Calculated properties

orthorhombic tin telluride (Cmcm) / PW91 / calculated band gap: 0.00 eV; vs measured: SnTe (NaCl type, Fm-3m): band gap 0.3 eV